{"formula": "orthorhombic disilicon dinitride oxide (Si₂N₂O)", "sg": "Cmc2₁", "case": "complex formed by substitutional fluorine on the oxygen site and hydrogen at an interstitial site, in its lowest form at each charge", "xc": "HSE", "remark": "not checked against measurements", "change in formation energy at a hydrostatic volume change of -1.5% (charge -2, Fermi level at the valence band top) [meV]": 51, "change in formation energy at a hydrostatic volume change of +1.5% (charge -2, Fermi level at the valence band top) [meV]": -22, "change in formation energy at -2% biaxial strain in the (001) plane (charge -2, Fermi level at the valence band top) [meV]": 58, "change in formation energy at +2% biaxial strain in the (001) plane (charge -2, Fermi level at the valence band top) [meV]": 59, "change in formation energy at -1% strain under uniaxial stress along [100] (charge -2, Fermi level at the valence band top) [meV]": -10, "change in formation energy at +1% strain under uniaxial stress along [100] (charge -2, Fermi level at the valence band top) [meV]": -1}
{"formula": "monoclinic IGZO (InGaZnO₄)", "sg": "P2/m", "case": "complex formed by substitutional hafnium on the indium site and zinc on the gallium site, with its cations ordered, in its lowest form at each charge", "xc": "HSE", "remark": "the supercell may bias an open shell's anisotropy; not checked against measurements", "change in formation energy at a hydrostatic volume change of -1.5% (charge +1, Fermi level at the valence band top) [meV]": 64, "change in formation energy at a hydrostatic volume change of +1.5% (charge +1, Fermi level at the valence band top) [meV]": -62, "change in formation energy at -2% biaxial strain in the (001) plane (charge +1, Fermi level at the valence band top) [meV]": -1, "change in formation energy at +2% biaxial strain in the (001) plane (charge +1, Fermi level at the valence band top) [meV]": 43, "change in formation energy at -1% strain under uniaxial stress along [100] (charge +1, Fermi level at the valence band top) [meV]": 14, "change in formation energy at +1% strain under uniaxial stress along [100] (charge +1, Fermi level at the valence band top) [meV]": -14}
{"formula": "MnP-type NiSi", "sg": "Pnma", "case": "N on Si's site", "xc": "GGA-PBEsol", "remark": "not checked against measurements", "change in formation energy at a hydrostatic volume change of -1.5% [meV]": -80, "change in formation energy at a hydrostatic volume change of +1.5% [meV]": 71, "change in formation energy at -2% biaxial strain in the (001) plane [meV]": -287, "change in formation energy at +2% biaxial strain in the (001) plane [meV]": 173, "change in formation energy at -1% strain under uniaxial stress along [100] [meV]": -13, "change in formation energy at +1% strain under uniaxial stress along [100] [meV]": 7}
{"formula": "alpha-aluminum oxide", "sg": "R-3c", "case": "complex formed by substitutional magnesium on the aluminum site and an oxygen-site vacancy, in its lowest form at each charge", "xc": "HSE", "remark": "not checked against measurements", "change in formation energy at a hydrostatic volume change of -1.5% (charge -1, Fermi level at the valence band top) [meV]": 69, "change in formation energy at a hydrostatic volume change of +1.5% (charge -1, Fermi level at the valence band top) [meV]": -77, "change in formation energy at -2% biaxial strain in the (001) plane (charge -1, Fermi level at the valence band top) [meV]": 82, "change in formation energy at +2% biaxial strain in the (001) plane (charge -1, Fermi level at the valence band top) [meV]": -354, "change in formation energy at -1% strain under uniaxial stress along [100] in the most favourable orientation (charge -1, Fermi level at the valence band top) [meV]": 8, "change in formation energy at +1% strain under uniaxial stress along [100] in the most favourable orientation (charge -1, Fermi level at the valence band top) [meV]": -71}
{"formula": "4H-silicon carbide", "case": "complex formed by substitutional fluorine on the carbon site and a silicon-site vacancy, in its lowest form at each charge", "xc": "HSE", "remark": "not checked against measurements", "change in formation energy at a hydrostatic volume change of -1.5% (charge -1, Fermi level at the valence band top) [meV]": 85, "change in formation energy at a hydrostatic volume change of +1.5% (charge -1, Fermi level at the valence band top) [meV]": -103, "change in formation energy at -2% biaxial strain in the (001) plane (charge -1, Fermi level at the valence band top) [meV]": 25, "change in formation energy at -1% strain under uniaxial stress along [100] in the most favourable orientation (charge -1, Fermi level at the valence band top) [meV]": -45, "change in formation energy at +1% strain under uniaxial stress along [100] in the most favourable orientation (charge -1, Fermi level at the valence band top) [meV]": -88}
{"formula": "silicon (Si)", "case": "complex formed by a substitutional gallium atom and copper at an interstitial site, in its lowest form at each charge", "xc": "HSE", "change in formation energy at a hydrostatic volume change of -1.5% (charge 0) [meV]": 82, "change in formation energy at a hydrostatic volume change of +1.5% (charge 0) [meV]": -79, "change in formation energy at -2% biaxial strain in the (001) plane in the most favourable orientation (charge 0) [meV]": 132, "change in formation energy at +2% biaxial strain in the (001) plane in the most favourable orientation (charge 0) [meV]": -139, "change in formation energy at -1% strain under uniaxial stress along [110] in the most favourable orientation (charge 0) [meV]": 27, "change in formation energy at +1% strain under uniaxial stress along [110] in the most favourable orientation (charge 0) [meV]": -36}
{"formula": "alpha-quartz silica", "case": "substitutional bismuth on the silicon site, in its lowest form at each charge", "xc": "HSE", "remark": "a doubtful state; not checked against measurements", "change in formation energy at a hydrostatic volume change of -1.5% (charge -1, Fermi level at the valence band top) [meV]": 103, "change in formation energy at a hydrostatic volume change of +1.5% (charge -1, Fermi level at the valence band top) [meV]": -100, "change in formation energy at -2% biaxial strain in the (001) plane (charge -1, Fermi level at the valence band top) [meV]": 308, "change in formation energy at +2% biaxial strain in the (001) plane (charge -1, Fermi level at the valence band top) [meV]": -282, "change in formation energy at -1% strain under uniaxial stress along [100] in the most favourable orientation (charge -1, Fermi level at the valence band top) [meV]": 22, "change in formation energy at +1% strain under uniaxial stress along [100] in the most favourable orientation (charge -1, Fermi level at the valence band top) [meV]": -110}
{"formula": "rutile germania", "case": "complex formed by substitutional arsenic on the germanium site and hydrogen at an interstitial site, in its lowest form at each charge", "xc": "HSE", "remark": "not checked against measurements", "change in formation energy at a hydrostatic volume change of -1.5% (charge 0) [meV]": 296, "change in formation energy at a hydrostatic volume change of +1.5% (charge 0) [meV]": -289, "change in formation energy at -2% biaxial strain in the (001) plane (charge 0) [meV]": 478, "change in formation energy at +2% biaxial strain in the (001) plane (charge 0) [meV]": -410, "change in formation energy at -1% strain under uniaxial stress along [100] in the most favourable orientation (charge 0) [meV]": 26, "change in formation energy at +1% strain under uniaxial stress along [100] in the most favourable orientation (charge 0) [meV]": -95}
{"formula": "baddeleyite-type hafnia", "case": "substitutional mercury on the hafnium site, in its lowest form at each charge", "xc": "HSE", "remark": "not checked against measurements", "change in formation energy at a hydrostatic volume change of -1.5% (charge 0) [meV]": 186, "change in formation energy at a hydrostatic volume change of +1.5% (charge 0) [meV]": -182, "change in formation energy at -2% biaxial strain in the (001) plane (charge 0) [meV]": 408, "change in formation energy at +2% biaxial strain in the (001) plane (charge 0) [meV]": -465, "change in formation energy at -1% strain under uniaxial stress along [100] (charge 0) [meV]": 94, "change in formation energy at +1% strain under uniaxial stress along [100] (charge 0) [meV]": -98}
{"formula": "indium phosphide (InP)", "case": "complex formed by substitutional nitrogen on the phosphorus site and an indium-site vacancy, in its lowest form at each charge", "xc": "HSE", "change in formation energy at a hydrostatic volume change of -1.5% (charge -2, Fermi level at the valence band top) [meV]": -196, "change in formation energy at a hydrostatic volume change of +1.5% (charge -2, Fermi level at the valence band top) [meV]": 166, "change in formation energy at -2% biaxial strain in the (001) plane in the most favourable orientation (charge -2, Fermi level at the valence band top) [meV]": -454, "change in formation energy at +2% biaxial strain in the (001) plane in the most favourable orientation (charge -2, Fermi level at the valence band top) [meV]": -98, "change in formation energy at -1% strain under uniaxial stress along [110] in the most favourable orientation (charge -2, Fermi level at the valence band top) [meV]": -202, "change in formation energy at +1% strain under uniaxial stress along [110] in the most favourable orientation (charge -2, Fermi level at the valence band top) [meV]": -43}
{"formula": "monoclinic gallium(III) oxide", "case": "gallium-site vacancy, in its lowest form at each charge", "xc": "HSE", "remark": "not checked against measurements", "change in formation energy at a hydrostatic volume change of -1.5% (charge -3, Fermi level at the valence band top) [meV]": 64, "change in formation energy at a hydrostatic volume change of +1.5% (charge -3, Fermi level at the valence band top) [meV]": -82, "change in formation energy at -2% biaxial strain in the (001) plane (charge -3, Fermi level at the valence band top) [meV]": -136, "change in formation energy at +2% biaxial strain in the (001) plane (charge -3, Fermi level at the valence band top) [meV]": -344, "change in formation energy at -1% strain under uniaxial stress along [100] (charge -3, Fermi level at the valence band top) [meV]": 74, "change in formation energy at +1% strain under uniaxial stress along [100] (charge -3, Fermi level at the valence band top) [meV]": -91}
{"formula": "monoclinic ordered Hf₀.₅Zr₀.₅O₂", "sg": "Pc", "case": "complex formed by substitutional tungsten on the hafnium site and a zirconium-site vacancy, an ordered alloy, in its lowest form at each charge", "xc": "HSE", "remark": "the supercell may bias an open shell's anisotropy; not checked against measurements", "change in formation energy at a hydrostatic volume change of -1.5% (charge -3, Fermi level at the valence band top) [meV]": 99, "change in formation energy at a hydrostatic volume change of +1.5% (charge -3, Fermi level at the valence band top) [meV]": -126, "change in formation energy at -2% biaxial strain in the (001) plane (charge -3, Fermi level at the valence band top) [meV]": -56, "change in formation energy at +2% biaxial strain in the (001) plane (charge -3, Fermi level at the valence band top) [meV]": -215, "change in formation energy at -1% strain under uniaxial stress along [100] (charge -3, Fermi level at the valence band top) [meV]": -46, "change in formation energy at +1% strain under uniaxial stress along [100] (charge -3, Fermi level at the valence band top) [meV]": 15}